Calculated properties

Cd3F2Br2Cl2 [Fmmm] | DFT-PBEsol | average distance between Cl and its 3 nearest neighbours 2.616 Å